1T-Nb2CS2 bilayer by r²SCAN+rVV10 (remark: this method failed a lab check: work of separation) => interfacial work of separation 0.394 J/m2
crystalline Nb deposited on amorphous HfO2 by r²SCAN with HSE06 band edges (remark: a learned potential made the glass; doubtful) => hole barrier height 4.244 eV
film of monoclinic Sr2Ru3O10(10-1) on cubic Ge(100) by r²SCAN+rVV10 with HSE06 band edges (remark: this method failed a lab check: a barrier's change between two metals on one substrate) => electron barrier height 0.76 eV, hole barrier height -0.09 eV
CuAu(101)/TaN-terminated tungsten carbide-type TaN(10−11) interface by r²SCAN+rVV10 => ideal work of separation (W_sep) 2.45 J/m2, W_adh (upper limit 2 × metal surface energy) 2.45 J/m2, equilibrium contact angle 42 degrees, interfacial distance 2.22 angstrom
F-43m AlAs(110) on I-42d CuAlSe2(110), fit 3 by r²SCAN+rVV10 => separation work 0.51 J/m2, minimum film–substrate interatomic distance 2.29 angstrom, interfacial dipole step Δ_dip -0.06 eV
amorphous Zr0.6Ge0.4O2 gate dielectric on 4H-SiC by r²SCAN (remark: a learned potential made the glass) => density ρ of the insulating film 4.411 g/cc, optical permittivity of the dielectric 3.537
film of body-centered tetragonal In(101) on orthorhombic Si2N2O(010) by r²SCAN+rVV10 with HSE06 band edges (remark: this method failed a lab check: a barrier's change between two metals on one substrate) => electron barrier height 4.17 eV, hole barrier height 2.48 eV
hexagonal NbN(10-11) grown on orthorhombic GeS(100) by r²SCAN+rVV10 (remark: this method failed a lab check: work of separation) => separation work 2.28 J/m2
amorphous LaO1.29N0.14 gate dielectric on AlGaAs2 by r²SCAN with hybrid band edges (remark: a learned potential made the glass; this method failed its lab check) => conduction-band offset (LaO1.29N0.14 minus AlGaAs2) 1.019 eV, valence-band offset (AlGaAs2 minus LaO1.29N0.14) 1.164 eV
MgPt deposited on amorphous Al2O3 by r²SCAN with HSE06 band edges (remark: a learned potential made the glass; doubtful) => hole barrier height 4.578 eV
epitaxial BaSrO (Ba content 75%) gate dielectric on Si(001), with 6 added O atoms by r²SCAN with HSE06 band edges (remark: doubtful; this method failed its lab check) => IPE barrier Φ_e 2.68 eV
junction between MgTe and Hg0.6875Cd0.3125Se0.125Te0.875, strained to CdTe (001) by HSE06 + SOC (remark: a layer has next to no gap) => conduction-band offset (Hg0.6875Cd0.3125Se0.125Te0.875 minus MgTe) -1.961 eV, valence-band offset (MgTe minus Hg0.6875Cd0.3125Se0.125Te0.875) -0.952 eV, calculated band gap E_g of MgTe 2.935 eV, calculated band gap E_g of Hg0.6875Cd0.3125Se0.125Te0.875 0.022 eV
P6/mmm LaCu2(0001) on P-3m1 Ag2BaS2(0001) by r²SCAN+rVV10 => shortest distance across the interface 2.36 angstrom, interface dipole (ID) 0.21 eV
hexagonal Sc2O2S(0001)/orthorhombic Zn2SnO4(101) [spinel (111)] by r²SCAN+rVV10 with HSE06 band edges => valence-band offset (Sc2O2S minus Zn2SnO4) 1.39 eV, conduction-band offset (Sc2O2S minus Zn2SnO4) 1.82 eV
film of tetragonal Mo5Si3(110) on cubic InP(110) by r²SCAN+rVV10 with HSE06 band edges (remark: this method failed a lab check: a barrier's change between two metals on one substrate) => electron barrier height 0.50 eV, hole barrier height 0.88 eV
Si(001) covered by La5Si3, with segregated C by r²SCAN => interfacial energy γ 0.16 J/m2
largely disordered CaNi on amorphous Al2O3 with 7 O/nm² between them by r²SCAN (remark: a learned potential made the glass; this method failed its lab check) => effective metal work function 2.886 eV
cubic SiGe(110)/hexagonal GdInO3(11-20) by r²SCAN+rVV10 with HSE06 band edges (remark: 4f levels left out) => valence-band offset (SiGe minus GdInO3) 2.67 eV, conduction-band offset (SiGe minus GdInO3) 0.14 eV
Imm2 Cu2GeTe3(010) on I41/amd ZrSiO4(100) by r²SCAN+rVV10 => shortest distance across the interface 2.00 angstrom, interface dipole (ID) -0.33 eV
junction between ZnSeTe (Te content 68.75%) and HgCdSe (Hg content 68.75%), strained to GaSb (001) by HSE06 + SOC => conduction-band offset (Hg0.6875Cd0.3125Se minus ZnSe0.3125Te0.6875) -1.751 eV, valence-band offset (ZnSe0.3125Te0.6875 minus Hg0.6875Cd0.3125Se) 0.237 eV, calculated band gap E_g of ZnSe0.3125Te0.6875 1.699 eV, calculated band gap E_g of Hg0.6875Cd0.3125Se 0.185 eV
R-3m PdCoO2(01-15) on I222 Ag2BaSnSe4(010) by r²SCAN+rVV10 with HSE06 band edges (remark: this method failed a lab check: a barrier's change between two metals on one substrate) => electron barrier height 0.85 eV, hole barrier height 0.02 eV
4H-SiC(0001) covered by MgB2 by r²SCAN with HSE06 band edges (remark: this method failed its lab check) => electron barrier height 1.89 eV, hole barrier height 1.25 eV
Fm-3m LaH2(110) on I4/mmm Tb2O2Te(103) by r²SCAN+rVV10 (remark: this method failed a lab check: work of separation) => separation work 0.92 J/m2
AlB2-type ThNi2(10-10) grown on tetragonal YSi2(103) by r²SCAN+rVV10 => separation work 4.30 J/m2, shortest distance across the interface 2.18 angstrom, CPD 0.36 eV